First-principles data

## C21H14IN in P-1
r2SCAN+rVV10 results
convex hull distance ΔE_hull: 247 meV/atom
cohesive energy: 5.35 eV atom⁻¹
D_calc: 1.72 g/cc
DFT+SOC formation energy: 0.080 eV atom⁻¹

## SrTi2F10 in C2/c
r²SCAN results
elastic stiffness C46: -5.2 GPa

## Ti2MoNi9 in P4/mmm
r²SCAN results
interband ε_2 averaged over 800–2500 nm: 38

## Li3NiCoMnO6 in C2
HSE06 results
calculated band gap: 3.3 eV

## AgBSe2 in P-1
r2SCAN+rVV10 results
electron density-of-states effective mass: 1.1 m₀
300 K effective density of conduction-band states N_C: 2.8e+19 cm⁻³
energy difference between the first and second conduction bands: 0.73 eV
m_h*: 0.97 m₀
m*_DOS,h: 2.2 m₀
valence-band effective DOS at room temperature: 8.3e+19 cm⁻³

## Bi2Cu(SeO3)4 in P2_1/c
r²SCAN results
electron band mass: 21.00 m₀

## Ca3AuGe3 in C2/m
r²SCAN results
unscreened Drude plasma frequency ħω_p: 2.67 eV
lowest bare plasma energy over all polarisations: 1.56 eV
energy of the lowest-lying plasmon: 13.55 eV
total solar absorptance of an opaque surface: 56 %
luminous transmittance T_lum for a 10 nm thin film: 26 %
hyperbolic spectral bandwidth Δ(ħω): 0.25 eV

## AcInTeO6 in P-31c
r²SCAN results
calculated direct band gap: 3.46 eV
bandgap calculated with spin–orbit coupling (SOC): 3.41 eV

## Nb2Si in I4/mcm
r²SCAN results
shear modulus: 107 GPa
elastic modulus (E): 273 GPa
Poisson's ratio (μ): 0.27
D_calc: 7.26 g/cc
bulk modulus (K): 200 GPa
universal anisotropy index A^U: 0.22

## UNi4P2 in P4_2/mnm
r²SCAN results
remark: metallic, and in good metals electrons carry most of the heat
bulk modulus divided by modulus of rigidity: 2.58
longitudinal speed of sound: 5.37 km/s
transverse elastic wave velocity v_t: 2.71 km/s
average sound speed v_avg: 3.04 km/s
T_Debye: 387 K
minimal lattice thermal conductivity (k_min): 1.1 W/m-K

## CdS6I2 in C2/m
HSE06 results
calculated band gap: 2.8 eV

## Cd3MnS4 in P-43m
r2SCAN + SOC results
MAE per unit volume: 0.022 MJ/m³
magnetocrystalline anisotropy (MCA): 0.027 meV per magnetic atom

## La6In2Ga in P-62m
r²SCAN results
cell volume per atom: 33 A^3/atom

## FePd9Bi2 in P4/mmm
r²SCAN results
number of electrons in occupied 3d states per Fe atom: 6.3
occupied Fe 3d band center relative to the Fermi level: -4.25 eV
number of electrons in occupied 4d states per Pd atom: 9.3
occupied Pd 4d band center relative to the Fermi level: -2.88 eV
number of electrons in occupied 6s states per Bi atom: 1.7
occupied Bi 6s band center relative to the Fermi level: -11.43 eV

## LaCuSnS3 in P2_1/m
r²SCAN results
d_NN(Cu–S): 2.35 Å
d_NN(La–S): 2.77 Å
d_NN(Sn–S): 2.87 Å

## Y3RuZn in Fmmm
r²SCAN results
L*: 77
redness (a*): 0.00
CIELAB b* (+ yellow, − blue): 2
chroma in the CIE L*a*b* colour space: 2